Computed values

*Mo(CH₃)Cl → *Mo(CH₃) + *Cl over Mo(321)
functional: non-spin-polarized r2SCAN+rVV10//rev-vdW-DF2 in VASP
remark: the same calculation in rev-vdW-DF2 missed its lab check; these minima needn't be the lowest
intrinsic forward barrier from the minimum immediately before the transition state: 0.057 eV
activation energy for the back reaction from the local minimum just after the saddle point: 0.059 eV